Computed values

* SiHCl_ads on ruthenium (0001): rev-vdW-DF2 (remark: some starts fell apart, so it may be short-lived) shortest interfacial Si–Ru bond, adsorbate Si to surface Ru 2.37 angstrom, shortest interfacial H–Ru bond, adsorbate H to surface Ru 1.68 angstrom, Si–H bond length in the adsorbate 1.89 angstrom, Si–Cl bond length in the adsorbate 2.06 angstrom
* adsorbed cyclo[C(CH₂CH₃)(SiH)CHCHCHCH] on the Ru/Si-terminated CsCl-type RuSi(110) surface: rev-vdW-DF2 shortest interfacial Si–Ru bond, adsorbate Si to surface Ru 2.44 angstrom, shortest adsorbate-surface Si-Si bond length 2.57 angstrom, shortest interfacial C–Ru bond, adsorbate C to surface Ru 2.27 angstrom, longest C–C bond in the adsorbed species 1.57 angstrom, C–Si bond length in the adsorbate 1.99 angstrom, Si–H bond length in the adsorbate 1.50 angstrom